Q: What does ωB97X-D3(BJ) give for the reactant complex of the gas-phase abstraction Hf(N(CH3)2)3Cp + H → Hf(CH3NCH2)(N(CH3)2)2Cp + H2 (doublet)?
A: The entropy at 298 K and 1 bar relative to the separated reactants is -112.5 J/(mol K), the Hf-H distance (additional bond between the two reactants) is 1.99 Å, the Hf-H Mayer bond order (additional bond between the two reactants) is 0.70, the N-H distance (additional bond between the two reactants) is 1.96 Å, the N-H Mayer bond order (additional bond between the two reactants) is 0.14 and the total Hirshfeld charge on the first reactant's atoms is 0.11 e.